{"compound": "Ga3Ba2Si", "space_group": "P-6m2, No. 187", "method": "AM05", "remark": "doubtful: it includes the strain energy of another functional's geometry", "ΔEf [eV/atom]": -0.46}
{"compound": "Ir3CuAl4", "space_group": "P4/mmm", "method": "r2SCAN", "electrical resistivity at 300 K [micro-ohm cm]": 12.9}